Simulation summary

1. Re3Se2Te4 [P-6m2]: r2SCAN+rVV10 density 9.022 g cm⁻³, average distance from each atom to its closest neighbor 2.639 Å, unit-cell parameter a 3.553 Å, lattice parameter c 20.66 Å, average distance from the Re site to its 6 nearest neighbors 2.639 Å
2. Hf-Pd-Au compound HfPdAu₆ [C2]: r2SCAN density 17.46 g cm⁻³, average distance from each atom to its closest neighbor 2.860 Å, unit-cell parameter a 8.912 Å, b-axis lattice constant 12.70 Å, lattice parameter c 8.388 Å, angle β between the conventional lattice vectors a and c 118.1 degrees
3. Al₂N₄SiZn [I4̄2m]: PBEsol density 4.080 g cm⁻³, average distance from each atom to its closest neighbor 1.824 Å, unit-cell parameter a 4.409 Å, lattice parameter c 8.521 Å, average distance from the Si site to its 4 nearest neighbors 1.755 Å
4. At₂Cd [P6₃mc]: r2SCAN+rVV10 density 7.583 g cm⁻³, average distance from each atom to its closest neighbor 3.091 Å, unit-cell parameter a 4.361 Å, lattice parameter c 14.16 Å, average distance from the Cd site to its 6 nearest neighbors 3.091 Å
5. Fe2PtB2 [P4/mbm]: PBEsol density 11.44 g cm⁻³, average distance from each atom to its closest neighbor 2.040 Å, unit-cell parameter a 5.558 Å, lattice parameter c 3.088 Å, average distance from the Pt site to its 4 nearest neighbors 2.236 Å
6. In₆AlN₇ (indium aluminum nitride) [I4/mmm]: r2SCAN density 7.953 g cm⁻³, average distance from each atom to its closest neighbor 2.218 Å, unit-cell parameter a 3.256 Å, lattice parameter c 32.06 Å, average distance from the In site to its 6 nearest neighbors 2.311 Å
7. V₂PdPtGe₂ (vanadium palladium platinum germanide) [Pmc2₁]: PBEsol (remark: not the ground state) density 10.48 g cm⁻³, average distance from each atom to its closest neighbor 2.465 Å, unit-cell parameter a 3.904 Å, b-axis lattice constant 7.405 Å, lattice parameter c 6.014 Å, average distance from the V site to its 15 nearest neighbors 2.924 Å
8. Ag2CdS2 [P21/c]: PBEsol density 6.606 g cm⁻³, average distance from each atom to its closest neighbor 2.420 Å, unit-cell parameter a 4.075 Å, average distance from the Cd site to its 2 nearest neighbors 2.449 Å